Simulation summary

| formula | symmetry | theory | result |
|---|---|---|---|
| TaVNi14 | P4/mmm | r2SCAN meta-GGA | mean Bader charge on tantalum atoms 1.34 e; mean Bader charge on vanadium atoms 1.18 e; mean Bader charge on nickel atoms -0.18 e |
| Ru2MoGe | P4/mmm | r2SCAN meta-GGA | mean Bader charge on ruthenium atoms -0.53 e; mean Bader charge on molybdenum atoms 0.67 e; mean Bader charge on germanium atoms 0.38 e |
| AgRe4O8F13 | C2 | r2SCAN+rVV10 | mean Bader charge on silver atoms 0.90 e; mean Bader charge on rhenium atoms 3.20 e; mean Bader charge on oxygen atoms -0.70 e; mean Bader charge on fluorine atoms -0.63 e |
| Hf2Cr3Mn | C2/m | r2SCAN meta-GGA | mean Bader charge on hafnium atoms 1.12 e; mean Bader charge on chromium atoms -0.48 e; mean Bader charge on manganese atoms -0.80 e |
| CeYBiO2 | I4mm | r2SCAN meta-GGA | mean Bader charge on cerium atoms 1.97 e; mean Bader charge on yttrium atoms 2.08 e; mean Bader charge on bismuth atoms -1.29 e; mean Bader charge on oxygen atoms -1.38 e |
| Sm3CoAlS7 | P63 | r2SCAN meta-GGA | mean Bader charge on samarium atoms 1.98 e; mean Bader charge on cobalt atoms 0.94 e; mean Bader charge on aluminum atoms 2.36 e; mean Bader charge on sulfur atoms -1.32 e |
| NbNiIrGa | I-4m2 | r2SCAN meta-GGA | mean Bader charge on niobium atoms 1.34 e; mean Bader charge on nickel atoms -0.19 e; mean Bader charge on iridium atoms -1.43 e; mean Bader charge on gallium atoms 0.28 e |
| CsAu3Se2 | P-3m1 | r2SCAN+rVV10 | mean Bader charge on cesium atoms 0.82 e; mean Bader charge on gold atoms -0.07 e; mean Bader charge on selenium atoms -0.30 e |
| Ta5Ga3B | P63/mcm | r2SCAN meta-GGA | mean Bader charge on tantalum atoms 0.92 e; mean Bader charge on gallium atoms -1.01 e; mean Bader charge on boron atoms -1.56 e |
| Mn2GaB2 | Cmmm | r2SCAN meta-GGA | mean Bader charge on manganese atoms 0.68 e; mean Bader charge on gallium atoms 0.03 e; mean Bader charge on boron atoms -0.70 e |
| PdSe2S4Br2 | P-1 | r2SCAN+rVV10 | mean Bader charge on palladium atoms 0.36 e; mean Bader charge on selenium atoms 0.34 e; mean Bader charge on sulfur atoms -0.06 e; mean Bader charge on bromine atoms -0.39 e |
| Sr2NpS4 | Pbam | r2SCAN+rVV10 | mean Bader charge on strontium atoms 1.54 e; mean Bader charge on neptunium atoms 2.07 e; mean Bader charge on sulfur atoms -1.29 e |
| Ba2CuSn3 | Fmmm | r2SCAN meta-GGA | mean Bader charge on barium atoms 1.28 e; mean Bader charge on copper atoms -0.39 e; mean Bader charge on tin atoms -0.72 e |
| Rh2S3 | Pbcn | r2SCAN meta-GGA | mean Bader charge on rhodium atoms 0.60 e; mean Bader charge on sulfur atoms -0.40 e |
| Cs2TiTe3 | Cmcm | r2SCAN+rVV10 | mean Bader charge on cesium atoms 0.78 e; mean Bader charge on titanium atoms 1.51 e; mean Bader charge on tellurium atoms -1.02 e |
| Sc6SnTe5 | C2/m | r2SCAN+rVV10 | mean Bader charge on scandium atoms 1.52 e; mean Bader charge on tin atoms -1.90 e; mean Bader charge on tellurium atoms -1.45 e |
| Rb2GeP2 | Ibam | r2SCAN+rVV10 | mean Bader charge on rubidium atoms 0.77 e; mean Bader charge on germanium atoms 0.66 e; mean Bader charge on phosphorus atoms -1.10 e |
| V3CoN | Cmcm | r2SCAN meta-GGA | mean Bader charge on vanadium atoms 1.02 e; mean Bader charge on cobalt atoms -1.30 e; mean Bader charge on nitrogen atoms -1.76 e |
| La2Cu7Al | P-4m2 | r2SCAN meta-GGA | mean Bader charge on lanthanum atoms 1.51 e; mean Bader charge on copper atoms -0.58 e; mean Bader charge on aluminum atoms 1.05 e |
| La2YScS6 | P21/c | r2SCAN meta-GGA | mean Bader charge on lanthanum atoms 1.97 e; mean Bader charge on yttrium atoms 2.01 e; mean Bader charge on scandium atoms 1.89 e; mean Bader charge on sulfur atoms -1.31 e |
| Ba2AmMoO6 | C2/m | r2SCAN+U | mean Bader charge on barium atoms 1.58 e; mean Bader charge on americium atoms 2.09 e; mean Bader charge on molybdenum atoms 2.57 e; mean Bader charge on oxygen atoms -1.30 e |
| Gd2HfO5 | C2/c | r2SCAN meta-GGA | mean Bader charge on gadolinium atoms 2.14 e; mean Bader charge on hafnium atoms 2.71 e; mean Bader charge on oxygen atoms -1.40 e |
| Ca2AgAu4Zn3 | P-4m2 | r2SCAN meta-GGA | mean Bader charge on calcium atoms 1.47 e; mean Bader charge on silver atoms -0.11 e; mean Bader charge on gold atoms -0.90 e; mean Bader charge on zinc atoms 0.26 e |
| AgCu3Ni4O12 | Im-3 | r2SCAN+U | mean Bader charge on silver atoms 0.97 e; mean Bader charge on copper atoms 1.32 e; mean Bader charge on nickel atoms 1.51 e; mean Bader charge on oxygen atoms -0.91 e |
| Ir3Ga5 | P-4n2 | r2SCAN meta-GGA | mean Bader charge on iridium atoms -1.02 e; mean Bader charge on gallium atoms 0.61 e |
| CaIrPtGe2 | P4/nmm | r2SCAN meta-GGA | mean Bader charge on calcium atoms 1.46 e; mean Bader charge on iridium atoms -0.85 e; mean Bader charge on platinum atoms -1.32 e; mean Bader charge on germanium atoms 0.36 e |
| BiSbOSe2 | P4/nmm | r2SCAN+rVV10 | mean Bader charge on bismuth atoms 1.77 e; mean Bader charge on antimony atoms 1.00 e; mean Bader charge on oxygen atoms -1.23 e; mean Bader charge on selenium atoms -0.77 e |
| Au8In3Sn | Cm | r2SCAN meta-GGA | mean Bader charge on gold atoms -0.42 e; mean Bader charge on indium atoms 0.83 e; mean Bader charge on tin atoms 0.87 e |
| Ti4NiZn3 | P4/mmm | r2SCAN meta-GGA | mean Bader charge on titanium atoms 1.15 e; mean Bader charge on nickel atoms -1.38 e; mean Bader charge on zinc atoms -1.08 e |
| Ta3GeB2 | P63/mmc | r2SCAN meta-GGA | mean Bader charge on tantalum atoms 1.41 e; mean Bader charge on germanium atoms -0.89 e; mean Bader charge on boron atoms -1.67 e |
| Pd2AgAu9 | P4/mmm | r2SCAN meta-GGA | mean Bader charge on palladium atoms 0.08 e; mean Bader charge on silver atoms 0.31 e; mean Bader charge on gold atoms -0.05 e |
| CaCu5 | R32 | r2SCAN meta-GGA | mean Bader charge on calcium atoms 1.24 e; mean Bader charge on copper atoms -0.25 e |